monoclinic HfO₂, (Sc_{Hf}–Vac_{O}) defect complex, charge 0, spin 1/2, on the O site with 3 Hf at a mean 2.08 Å, about C1 symmetry, nucleus: Hf with 6 O at 2.03 to 2.22 Å, with the most spin
functional: r2SCAN on HSE06 geometries
net spin on the atom (in its Voronoi cell): 0.287 electrons

4H-SiC (P6₃mc), Re_{Si}, 4H polytype, charge 0, spin 1/2, on the hexagonal site of Si, about Cs symmetry, nucleus: Re with 4 C at 2.00 to 2.01 Å, part of the defect and with the most spin
functional: HSE06
remark: a mean over unlike nuclei or directions
net spin on the atom (in its Voronoi cell): 0.738 electrons
net s spin on the atom (in its PAW sphere): 0.010 electrons
net d spin on the atom (in its PAW sphere): 0.738 electrons